r²SCAN with spin-orbit coupling, by independent particles and with the shift to HSE06's gap, at long wavelengths run on monoclinic RbLi2Bi2SbTe3Se3 in C2/m, gap: HSE06, wavelength: 500, thickness: 500 finished: long-wave refractive index by independent particles with spin-orbit coupling = 3.44, long-wave birefringence by independent particles with spin-orbit coupling = 0.556